First-principles data

Ho3Sc2S7 [Cm]; DFT (PBEsol); E_form -2.10 eV atom⁻¹
Ca1 Cu1 O3 Sr1 [Imm2]; r²SCAN+U; E_form -2.40 eV atom⁻¹
Pr6Ni2N [P21/c]; r2SCAN meta-GGA; E_form -0.44 eV atom⁻¹
ZrVO4 [P2/c]; r²SCAN+U; E_form -3.15 eV atom⁻¹
ZnCoTe3O8 [C2]; r²SCAN+U; E_form -1.31 eV atom⁻¹
Mo5 Ti1 V6 [P3m1]; r2SCAN meta-GGA; E_form -0.08 eV atom⁻¹
half-Heusler ThNiSn; r2SCAN meta-GGA; E_form -0.73 eV atom⁻¹
Co9 Th1 Zr2 [R3̄m]; r2SCAN meta-GGA; E_form -0.14 eV atom⁻¹